Simulation summary

With HISS, we obtain for oxygen interstitial near the heterointerface of an amorphous ZrO2 film on amorphous Al2O3 (2.7 Å into the amorphous Al2O3 from interface 1, bonded to 1 Al + 1 O at charge +2, bonded to 2 Al + 1 Zr at charge -2) (remark: one site in one model; a metastable level in HSE06; the same calculation in HSE06 missed its lab check) an ε(+2/+1) − E_VBM, a-ZrO2 of 2.03 eV and an ε(+1/0) − E_VBM, a-ZrO2 of 1.62 eV.

With HISS, we obtain for missing O atom near the interface of amorphous ZrO2 with amorphous SiO2 (0.3 Å into the amorphous ZrO2 from interface 1) (remark: one site in one model; the glass itself may hold the carrier; the same calculation in HSE06 missed its lab check) an ε(0/-1) − E_VBM, a-ZrO2 of 5.38 eV and an ε(-1/-2) − E_VBM, a-ZrO2 of 5.50 eV.